Crystal; Space group; System; Functional; Result
ordered Cd0.5Zn0.5Cl2; #10; -; SevenNet-0+D3(BJ) (machine-learned potential); formation energy -1.23 eV/atom
β-P4S5; -; -0.75% uniaxial strain along [001]; r2SCAN+D3(BJ); computed lowest direct bandgap 2.549 eV
RhRu; #166; -; PBE; "density of states N(E) averaged over approximately EF ± 0.2 eV 0.995 states/eV per atom; average vF 6.334 10⁵ m/s"
Ag2PtNi; P3m1; -; PBE; "free-carrier plasma energy in the c direction 4.561 eV; orientation-averaged ρλ product 10.17 10⁻¹⁶ Ω m²; bulk resistivity × MFP, basal plane 8.626 10⁻¹⁶ Ω m²; ρ0λ along c 15.86 10⁻¹⁶ Ω m²"